DFT results

formula & space group & case & theory & remark & oxygen-17 hyperfine interaction tensor eigenvalue closest to zero [MHz] & ¹⁷O A-tensor eigenvalue of intermediate magnitude [MHz] & largest-magnitude principal value of the ¹⁷O hyperfine tensor [MHz] & core-polarization contribution to the ¹⁷O isotropic hyperfine coupling constant [MHz] \\
\hline
monoclinic HfO2 & P21/c & interstitial B, charge +2, spin 1/2, about C1 symmetry, nucleus: O with 1 B at 1.44 Å and 3 Hf at 2.20 to 2.31 Å, 1.44 Å from the atom with the most spin & HSE & this charge is never the stable one & -11.5 & -11.7 & -30.2 & 4.03 \\
α-quartz silicon dioxide & P3$_2$21 & complex formed by nitrogen at the oxygen position and boron at the silicon position (N$_\text{O}$–B$_\text{Si}$), charge +1, spin 1/2, about C1 symmetry, nucleus: O with 1 N at 1.33 Å and 1 Si at 1.75 Å, 1.33 Å from the atom with the most spin & HSE & - & 10.2 & 13.2 & -135 & 38.9 \\
monoclinic HZO & Pc & complex formed by an oxygen self-interstitial and an oxygen self-interstitial (O$_\text{i}$–O$_\text{i}$), polar orthorhombic phase, Hf and Zr in alternate (001) planes, charge +1, spin 1/2, about C1 symmetry, nucleus: O with 1 O at 1.43 Å, 1 Zr at 2.10 Å and 1 Hf at 2.13 Å, part of the defect, 2.58 Å from the atom with the most spin & HSE & this charge is never the stable one & 3.12 & 3.64 & -6.49 & 2.26 \\
monoclinic ZrO2 & P21/c & La on Zr's site, charge +2, spin 3/2, about C1 symmetry, nucleus: O with 2 Zr at 2.06 to 2.24 Å, 1 O at 2.31 Å and 1 La at 2.37 Å, 6.0 Å from the atom with the most spin, mean of 2 alike & HSE & a lower, rearranged state exists & 6.78 & 7.10 & -74.4 & 23.3 \\
α-Al2O3 & R-3c & Mg on Al's site next to interstitial H, charge +2, spin 1, about C1 symmetry, nucleus: O with 4 Al at 1.87 to 2.02 Å, 2.48 Å from the atom with the most spin & HSE & - & 1.60 & 1.64 & -32.6 & 9.44 \\
MgO & Fm-3m & vacancy of Mg, charge 0, spin 1, about D4h symmetry, nucleus: O with 5 Mg at 2.01 to 2.06 Å, 3.05 Å from the atom with the most spin, mean of 4 alike & HSE & HSE06, which gave the structure, may spread the hole too far & 1.92 & -2.83 & -6.87 & 3.61 \\
monoclinic IGZO & P2/m & complex formed by antisite zinc on the gallium sublattice and nitrogen at the oxygen position (Zn$_\text{Ga}$–N$_\text{O}$), Ga and Zn ordered in rows, charge +3, spin 1/2, on the O site with 1 Ga and 3 In at a mean 2.15 Å, about C1 symmetry, nucleus: O with 1 N at 1.35 Å and 3 Zn at 2.07 to 2.19 Å, 1.35 Å from the atom with the most spin & HSE & - & 7.37 & 9.70 & -59.1 & 16.5 \\
anatase TiO2 & I41/amd & N on O's site, charge 0, spin 1/2, about C2v symmetry, nucleus: O with 3 Ti at 1.92 to 2.00 Å, 4.07 Å from the atom with the most spin & HSE & this charge is never the stable one & 1.34 & 1.54 & 1.71 & -0.18 \\
bixbyite indium sesquioxide & Ia$\bar{3}$ & complex formed by an oxygen self-interstitial and an oxygen self-interstitial (O$_\text{i}$–O$_\text{i}$), charge +1, spin 1/2, about C1 symmetry, nucleus: O with 1 O at 1.46 Å and 2 In at 2.08 to 2.24 Å, part of the defect, 2.64 Å from the atom with the most spin & HSE & - & 4.49 & 4.89 & -9.86 & 3.65 \\